Calculated properties

HSE06 gives YAu2Mg2 (space group I4/mmm) (lattice parameters set to YAu2Al2 values) a DOS within ~0.2 eV of E_F of 0.473 states/eV per atom.

SOGGA gives Na2CdSe2 (space group P3m1) a conduction-band effective mass of 0.09 m_0.

r2SCAN predicts that SrFePtP2 (space group I-4m2) has a DOS within ~0.2 eV of E_F of 0.486 states/eV per atom.

r2SCAN predicts that Zn2HgSnS4 (space group Pmm2) has a theoretical density of 6.178 g/cm^3, an average distance from each atom to its closest neighbor of 2.552 Å, a unit cell dimension a of 3.731 Å, a b-axis lattice constant of 5.377 Å, a lattice constant c of 7.748 Å and a mean interatomic distance between zinc and its 6 nearest neighbouring atoms of 2.591 Å.

r2SCAN predicts that MgAuZn2 (space group I4/mmm) (remark: without LO-TO splitting) has an ω_max(Γ) of 265 cm⁻¹.

MACE-MPA-0 (machine-learned potential) predicts that Zr2ZnIn (space group I4/mmm) (remark: without LO-TO splitting) has an ω_max(Γ) of 184 cm⁻¹.

r²SCANh predicts that InAlN2 (space group Cm) has a calculated smallest valence-to-conduction band gap at the same k-point of 2.272 eV. As measured, Al0.5In0.5N (alloy, wurtzite, P63mc) has an optical gap of 2.56 eV (film, sputtered on sapphire, degenerate n-type 10^20-10^21 cm-3, Burstein-Moss shifted).

PBEsol gives FrLiS (space group Cmcm) a bulk modulus K of 14 GPa.

LDA gives Pt2AuCu (space group P4mm) a mean atomic volume of 14 Å³/atom.

HSE06 predicts that Ni6BiSb (space group Cmmm) (remark: doubtful: it relaxed to a cell whose proportions differ from the given one's by over 8%) has an E_f of 0.0 eV atom⁻¹.

r2SCAN predicts that TiSi3C4 (space group Pmm2) (remark: without LO-TO splitting) has an ω_max(Γ) of 844 cm⁻¹.

HSE06 gives CoIn (space group Pm-3m) a DOS within ~0.2 eV of E_F of 0.519 states/eV per atom, an electron spin polarization in an energy window around E_F of -53.37 % and a max. atomic spin moment m_s of 1.855 μ_B.

LDA predicts that Nb3Au2 (space group I4/mmm) (-1.2% equibiaxial strain in (001)) has a DOS within ~0.2 eV of E_F of 0.690 states/eV per atom, an E(ε) − E(0) of 4.841 meV atom⁻¹ and an avg. in-plane stress (+ = tension) of -3.670 GPa.

PBEsol predicts that HfFe2Sn (space group Fm-3m) has a DOS within ~0.4 eV of E_F of 0.536 states/eV per atom and a frequency of the highest optical mode at Γ in the computed cell of 258.0 cm⁻¹.

LDA gives Zr2TiNi (space group P4/mmm) a bulk modulus K of 134 GPa.

HSE06 gives L12 FeCu3 (space group Pm-3m) (remark: not the ground state) a magnetization M of 0.8 μB/atom.